Simulation summary

Pd2As [#36]
functional: r²SCAN
E_f: -0.37 eV per atom

Ag2PdF4 [I4/mmm]
functional: r²SCAN
static dielectric constant ε0: 7.2